First-principles data

| crystal | symmetry | method | remark | result |
|---|---|---|---|---|
| intermetallic MoIr<sub>2</sub>Cu | P4/mmm | DFT (PBEsol) | - | resistivity times mean free path, ρλ (mean over directions) 5.552 10⁻¹⁶ Ω m²; resistivity times mean free path, ρλ (in the basal plane) 4.966 10⁻¹⁶ Ω m²; resistivity times mean free path, ρλ (along c) 7.267 10⁻¹⁶ Ω m²; Poisson's ratio (Hill average) 0.296; longitudinal speed of sound in a polycrystal 5.318 km/s; transverse speed of sound in a polycrystal 2.860 km/s |
| intermetallic SrCaCuGa | R3m | DFT (PBEsol) | - | resistivity times mean free path, ρλ (mean over directions) 17.75 10⁻¹⁶ Ω m²; resistivity times mean free path, ρλ (in the basal plane) 17.10 10⁻¹⁶ Ω m²; resistivity times mean free path, ρλ (along c) 19.20 10⁻¹⁶ Ω m²; Poisson's ratio (Hill average) 0.300; longitudinal speed of sound in a polycrystal 3.240 km/s; transverse speed of sound in a polycrystal 1.732 km/s |
| intermetallic Pt<sub>3</sub>Cd | P-6m2 | DFT (PBEsol) | - | resistivity times mean free path, ρλ (mean over directions) 6.612 10⁻¹⁶ Ω m²; resistivity times mean free path, ρλ (in the basal plane) 5.588 10⁻¹⁶ Ω m²; resistivity times mean free path, ρλ (along c) 10.44 10⁻¹⁶ Ω m²; Poisson's ratio (Hill average) 0.375; longitudinal speed of sound in a polycrystal 4.085 km/s; transverse speed of sound in a polycrystal 1.825 km/s |
| Ti2ZnSn | I4/mmm | DFT (PBEsol) | - | resistivity times mean free path, ρλ (mean over directions) 11.54 10⁻¹⁶ Ω m²; resistivity times mean free path, ρλ (in the basal plane) 10.37 10⁻¹⁶ Ω m²; resistivity times mean free path, ρλ (along c) 14.89 10⁻¹⁶ Ω m²; Poisson's ratio (Hill average) 0.269; longitudinal speed of sound in a polycrystal 5.465 km/s; transverse speed of sound in a polycrystal 3.073 km/s |
| intermetallic InSc<sub>2</sub>Hf | P4/mmm | DFT (PBEsol) | - | resistivity times mean free path, ρλ (mean over directions) 12.75 10⁻¹⁶ Ω m²; resistivity times mean free path, ρλ (in the basal plane) 10.23 10⁻¹⁶ Ω m²; resistivity times mean free path, ρλ (along c) 25.08 10⁻¹⁶ Ω m²; Poisson's ratio (Hill average) 0.255; longitudinal speed of sound in a polycrystal 4.448 km/s; transverse speed of sound in a polycrystal 2.551 km/s |
| intermetallic CuInSn | P4/nmm | DFT (PBEsol) | - | resistivity times mean free path, ρλ (mean over directions) 10.08 10⁻¹⁶ Ω m²; resistivity times mean free path, ρλ (in the basal plane) 9.737 10⁻¹⁶ Ω m²; resistivity times mean free path, ρλ (along c) 10.83 10⁻¹⁶ Ω m²; Poisson's ratio (Hill average) 0.336; longitudinal speed of sound in a polycrystal 3.681 km/s; transverse speed of sound in a polycrystal 1.829 km/s |
| intermetallic ScRhZn<sub>2</sub> | I4/mmm | DFT (PBEsol) | - | resistivity times mean free path, ρλ (mean over directions) 12.71 10⁻¹⁶ Ω m²; resistivity times mean free path, ρλ (in the basal plane) 11.14 10⁻¹⁶ Ω m²; resistivity times mean free path, ρλ (along c) 17.71 10⁻¹⁶ Ω m²; Poisson's ratio (Hill average) 0.339; longitudinal speed of sound in a polycrystal 5.034 km/s; transverse speed of sound in a polycrystal 2.487 km/s |
| CuNbAl2 | P4/mmm | DFT (PBEsol) | - | resistivity times mean free path, ρλ (mean over directions) 16.47 10⁻¹⁶ Ω m²; resistivity times mean free path, ρλ (in the basal plane) 17.26 10⁻¹⁶ Ω m²; resistivity times mean free path, ρλ (along c) 15.07 10⁻¹⁶ Ω m²; Poisson's ratio (Hill average) 0.242; longitudinal speed of sound in a polycrystal 6.715 km/s; transverse speed of sound in a polycrystal 3.918 km/s |
| intermetallic IrCu | P4/nmm | DFT (PBEsol) | - | resistivity times mean free path, ρλ (mean over directions) 9.660 10⁻¹⁶ Ω m²; resistivity times mean free path, ρλ (in the basal plane) 9.401 10⁻¹⁶ Ω m²; resistivity times mean free path, ρλ (along c) 10.22 10⁻¹⁶ Ω m²; Poisson's ratio (Hill average) 0.295; longitudinal speed of sound in a polycrystal 4.926 km/s; transverse speed of sound in a polycrystal 2.656 km/s |
| intermetallic Zn<sub>3</sub>Sn | R-3m | DFT (PBEsol) | - | resistivity times mean free path, ρλ (mean over directions) 8.042 10⁻¹⁶ Ω m²; resistivity times mean free path, ρλ (in the basal plane) 6.919 10⁻¹⁶ Ω m²; resistivity times mean free path, ρλ (along c) 11.91 10⁻¹⁶ Ω m²; Poisson's ratio (Hill average) 0.375; longitudinal speed of sound in a polycrystal 3.507 km/s; transverse speed of sound in a polycrystal 1.569 km/s |
| intermetallic LaAgZn<sub>2</sub> | F-43m | DFT (PBEsol) | - | resistivity times mean free path, ρλ (mean over directions) 20.22 10⁻¹⁶ Ω m² |
| BaLa2Ag | P4mm | DFT (PBEsol) | - | resistivity times mean free path, ρλ (mean over directions) 15.84 10⁻¹⁶ Ω m²; resistivity times mean free path, ρλ (in the basal plane) 15.35 10⁻¹⁶ Ω m²; resistivity times mean free path, ρλ (along c) 16.91 10⁻¹⁶ Ω m²; Poisson's ratio (Hill average) 0.258; longitudinal speed of sound in a polycrystal 2.620 km/s; transverse speed of sound in a polycrystal 1.497 km/s |
| TiCoAgCu | P4mm | DFT (PBEsol) | - | resistivity times mean free path, ρλ (mean over directions) 11.37 10⁻¹⁶ Ω m²; resistivity times mean free path, ρλ (in the basal plane) 9.882 10⁻¹⁶ Ω m²; resistivity times mean free path, ρλ (along c) 16.29 10⁻¹⁶ Ω m²; Poisson's ratio (Hill average) 0.387 |
| intermetallic Mg<sub>2</sub>PtPd | I4/mmm | DFT (PBEsol) | - | resistivity times mean free path, ρλ (mean over directions) 12.14 10⁻¹⁶ Ω m²; resistivity times mean free path, ρλ (in the basal plane) 14.68 10⁻¹⁶ Ω m²; resistivity times mean free path, ρλ (along c) 9.023 10⁻¹⁶ Ω m²; Poisson's ratio (Hill average) 0.316; longitudinal speed of sound in a polycrystal 4.463 km/s; transverse speed of sound in a polycrystal 2.313 km/s |
| ScZnAg2 | P4mm | DFT (PBEsol) | - | resistivity times mean free path, ρλ (mean over directions) 11.38 10⁻¹⁶ Ω m²; resistivity times mean free path, ρλ (in the basal plane) 11.36 10⁻¹⁶ Ω m²; resistivity times mean free path, ρλ (along c) 11.41 10⁻¹⁶ Ω m²; Poisson's ratio (Hill average) 0.358 |
| intermetallic CuAu<sub>2</sub>In | P4/mmm | DFT (PBEsol) | - | resistivity times mean free path, ρλ (mean over directions) 8.674 10⁻¹⁶ Ω m²; resistivity times mean free path, ρλ (in the basal plane) 8.876 10⁻¹⁶ Ω m²; resistivity times mean free path, ρλ (along c) 8.298 10⁻¹⁶ Ω m²; Poisson's ratio (Hill average) 0.411; longitudinal speed of sound in a polycrystal 3.478 km/s; transverse speed of sound in a polycrystal 1.351 km/s |
| intermetallic MgCuZn<sub>2</sub> | I-4m2 | DFT (PBEsol) | - | resistivity times mean free path, ρλ (mean over directions) 9.115 10⁻¹⁶ Ω m²; resistivity times mean free path, ρλ (in the basal plane) 9.646 10⁻¹⁶ Ω m²; resistivity times mean free path, ρλ (along c) 8.210 10⁻¹⁶ Ω m²; Poisson's ratio (Hill average) 0.391; longitudinal speed of sound in a polycrystal 4.195 km/s; transverse speed of sound in a polycrystal 1.776 km/s |
| LaPdGaZn | R3m | DFT (PBEsol) | - | resistivity times mean free path, ρλ (mean over directions) 12.03 10⁻¹⁶ Ω m²; resistivity times mean free path, ρλ (in the basal plane) 10.13 10⁻¹⁶ Ω m²; resistivity times mean free path, ρλ (along c) 19.25 10⁻¹⁶ Ω m²; Poisson's ratio (Hill average) 0.353; longitudinal speed of sound in a polycrystal 3.961 km/s; transverse speed of sound in a polycrystal 1.887 km/s |
| BaAgZn2 | R3m | DFT (PBEsol) | - | resistivity times mean free path, ρλ (mean over directions) 14.20 10⁻¹⁶ Ω m²; resistivity times mean free path, ρλ (in the basal plane) 11.87 10⁻¹⁶ Ω m²; resistivity times mean free path, ρλ (along c) 23.37 10⁻¹⁶ Ω m²; Poisson's ratio (Hill average) 0.339; longitudinal speed of sound in a polycrystal 3.158 km/s; transverse speed of sound in a polycrystal 1.558 km/s |
| Sc2LaCu | P4mm | DFT (PBEsol) | - | resistivity times mean free path, ρλ (mean over directions) 15.55 10⁻¹⁶ Ω m²; resistivity times mean free path, ρλ (in the basal plane) 12.54 10⁻¹⁶ Ω m²; resistivity times mean free path, ρλ (along c) 29.87 10⁻¹⁶ Ω m²; Poisson's ratio (Hill average) 0.323; longitudinal speed of sound in a polycrystal 4.026 km/s; transverse speed of sound in a polycrystal 2.060 km/s |
| intermetallic HfIrAg<sub>2</sub> | P4/mmm | DFT (PBEsol) | - | resistivity times mean free path, ρλ (mean over directions) 10.30 10⁻¹⁶ Ω m²; resistivity times mean free path, ρλ (in the basal plane) 9.322 10⁻¹⁶ Ω m²; resistivity times mean free path, ρλ (along c) 13.04 10⁻¹⁶ Ω m²; Poisson's ratio (Hill average) 0.396; longitudinal speed of sound in a polycrystal 3.896 km/s; transverse speed of sound in a polycrystal 1.616 km/s |
| barium copper silicide Ba<sub>2</sub>CuSi | R3m | r2SCAN meta-GGA | doubtful: two programs disagree under PBEsol | resistivity times mean free path, ρλ (mean over directions) 33.93 10⁻¹⁶ Ω m²; resistivity times mean free path, ρλ (in the basal plane) 26.43 10⁻¹⁶ Ω m² |
| TaCuPtPd | I-4m2 | DFT (PBEsol) | - | resistivity times mean free path, ρλ (mean over directions) 10.70 10⁻¹⁶ Ω m²; resistivity times mean free path, ρλ (in the basal plane) 8.157 10⁻¹⁶ Ω m²; resistivity times mean free path, ρλ (along c) 28.38 10⁻¹⁶ Ω m²; Poisson's ratio (Hill average) 0.374; longitudinal speed of sound in a polycrystal 4.585 km/s; transverse speed of sound in a polycrystal 2.054 km/s |
| intermetallic Au<sub>2</sub>AgSn | P4/mmm | DFT (PBEsol) | - | resistivity times mean free path, ρλ (mean over directions) 11.73 10⁻¹⁶ Ω m²; resistivity times mean free path, ρλ (in the basal plane) 11.96 10⁻¹⁶ Ω m²; resistivity times mean free path, ρλ (along c) 11.30 10⁻¹⁶ Ω m²; Poisson's ratio (Hill average) 0.404 |